Simulation summary

| formula | space group | case | functional | net magnetization [μB/atom] |
|---|---|---|---|---|
| hcp Ni | P63/mmc | (10-10) surface, 8.5 Å film | DFT (PBEsol) | 0.6 |